With DFT-PBEsol, we obtain for a sheet of HfSe2 a calculated smallest direct gap of 1.456 eV.